Compound; System; Method; Result
W(110) with an adatom; added W atom (originally bonded to 4 W), 1.77 nm^2 surface supercell; r2SCAN+rVV10; "Bader net atomic charge (NAC) of W -0.19 e; shortest bond length between the W atom and the surface 2.44 Å"
rhombohedral perovskite LaAlO3; tungsten-on-lanthanum substitution; DFT (r2SCAN); "Q_Bader(W), q = +3 3.05 e; Q_Bader(W), q = +1 2.32 e; Q_Bader(W), q = 0 1.92 e"